Simulation summary

K2ScSbTe4 (P2/m) | SevenNet-0+D3(BJ) (machine-learned potential) | bulk modulus K: 31 GPa
As2 B1 In2 N1 (Cm, No. 8) | PBEsol | bulk modulus K: 89 GPa
Sr2Cu2In (Immm) | PBEsol | bulk modulus K: 43 GPa
Al1 Cu2 In1 Ni2 Ti2 (P-4m2, No. 115) | PBEsol | bulk modulus K: 158 GPa
Ta2NbSiC4 (P3m1) | HSE06 | bulk modulus K: 220 GPa
Co5Ni (P4/mmm) | SevenNet-0 (machine-learned potential) | bulk modulus K: 148 GPa
Hf2 Pt2 Se7 Te1 (P3m1, No. 156) | rVV10 | bulk modulus K: 40 GPa
O6 Sn2 Zr1 (P-31m, No. 162) | LDA+U | bulk modulus K: 195 GPa